LDA run on zinc-blende-type ZnO alloyed with Ge, with cation-site fractions of 2.08% Ge and 2.08% compensating vacancies, stress-free, Zn46GeO48 SQS supercell, one configuration (remark: not checked against measurements) finished: total energy difference with respect to the wurtzite phase = 15.4 meV per formula unit
r2SCAN+rVV10 run on zinc blende ZnS, stress-free (remark: not checked against measurements) finished: total energy difference with respect to the wurtzite phase = -5.8 meV per formula unit
r²SCAN run on zinc-blende-type ZnO alloyed with Sn, with cation-site fractions of 2.08% Sn and 2.08% compensating vacancies, stress-free, Zn46SnO48 SQS supercell, one configuration (remark: not checked against measurements) finished: total energy difference with respect to the wurtzite phase = 27.4 meV per formula unit
r²SCAN run on zinc-blende-type Zn0.67Mg0.33O alloyed with Ga, with cation-site fractions of 8.33% Ga and 4.17% compensating vacancies, stress-free, Zn26Mg16Ga4O48 SQS supercell, one configuration (remark: not checked against measurements) finished: total energy difference with respect to the wurtzite phase = 34.9 meV per formula unit
GGA-PBEsol run on rs-GaN with 4.17 cation% Dy, stress-free, Ga46Dy2N48 SQS supercell, one configuration (remark: the same calculation in r2SCAN+rVV10 missed its lab check) finished: total energy difference with respect to the wurtzite phase = 788.6 meV per formula unit
r²SCAN run on layered hexagonal (held flat) ZnO with Li on 8.33% of the cation sites and Y on 8.33% of the cation sites, stress-free, one quasi-random Zn40Li4Y4O48 cell (remark: not checked against measurements) finished: total energy difference with respect to the wurtzite phase = 71.3 meV per formula unit
HSE06 on r2SCAN+rVV10 geometries run on rock-salt AlN co-doped with 12.5 at.% In and 12.5 at.% Gd (cation basis), stress-free, Al36In6Gd6N48 SQS supercell, one configuration (remark: the same calculation in r2SCAN+rVV10 missed its lab check) finished: total energy difference with respect to the wurtzite phase = 456.5 meV per formula unit
r2SCAN+rVV10 run on layered hexagonal (held flat) AlN with Zn on 25% of the cation sites and Mo on 8.33% of the cation sites, stress-free, one quasi-random Al32Zn12Mo4N48 cell (remark: not checked against measurements; an electronic state is unsure; a structure has almost no gap, so the k-mesh may be too coarse; a structure wasn't relaxed in its final electronic state) finished: total energy difference with respect to the wurtzite phase = 198.1 meV per formula unit
GGA-PBEsol run on ZnO in the flat-layer P6_3/mmc-type hexagonal structure (planarity imposed), cation sites 8.33% occupied by Y and 4.17% vacant for charge neutrality, stress-free, Zn42Y4O48 SQS supercell, one configuration (remark: not checked against measurements) finished: total energy difference with respect to the wurtzite phase = 115.5 meV per formula unit
HSE06 on r2SCAN+rVV10 geometries run on rock-salt ZnO co-doped with 16.7 at.% Li and 16.7 at.% In (cation basis), stress-free, Zn32Li8In8O48 SQS supercell, one configuration (remark: the same calculation in r2SCAN+rVV10 missed its lab check) finished: total energy difference with respect to the wurtzite phase = 86.6 meV per formula unit
HSE06 on r2SCAN+rVV10 geometries run on layered hexagonal (held flat) AlN with Ga on 16.7% of the cation sites and Gd on 16.7% of the cation sites, stress-free, one quasi-random Al32Ga8Gd8N48 cell (remark: not checked against measurements) finished: total energy difference with respect to the wurtzite phase = 288.4 meV per formula unit
HSE06 on r2SCAN+rVV10 geometries run on rs-AlN with 8.33 cation% Fe, stress-free, Al44Fe4N48 SQS supercell, one configuration (remark: the same calculation in r2SCAN+rVV10 missed its lab check; a structure wasn't relaxed in its final electronic state; an electronic state is unsure) finished: total energy difference with respect to the wurtzite phase = 297.6 meV per formula unit
HSE06 on r2SCAN+rVV10 geometries run on BeO with 16.7% cation-site Zn doping in the layered-hexagonal (h-BN-type) phase, layers held planar, stress-free, Be40Zn8O48 SQS supercell, one configuration (remark: not checked against measurements) finished: total energy difference with respect to the wurtzite phase = 235.3 meV per formula unit
r2SCAN+rVV10 run on magnesium and tin co-doped AlN, hexagonal BN-like polymorph with planarity enforced, 16.7% and 16.7% of cation sites respectively, stress-free, Al32Mg8Sn8N48 SQS supercell, one configuration (remark: not checked against measurements) finished: total energy difference with respect to the wurtzite phase = 219.6 meV per formula unit
HSE06 on r2SCAN+rVV10 geometries run on rock-salt GaN co-doped with 4.17 at.% Be and 4.17 at.% Ge (cation basis), stress-free, Ga44Be2Ge2N48 SQS supercell, one configuration (remark: the same calculation in r2SCAN+rVV10 missed its lab check) finished: total energy difference with respect to the wurtzite phase = 947.7 meV per formula unit
HSE06 on r2SCAN+rVV10 geometries run on rock-salt AlN co-doped with 4.17 at.% Ga and 4.17 at.% Gd (cation basis), stress-free, Al44Ga2Gd2N48 SQS supercell, one configuration (remark: the same calculation in r2SCAN+rVV10 missed its lab check) finished: total energy difference with respect to the wurtzite phase = 375.6 meV per formula unit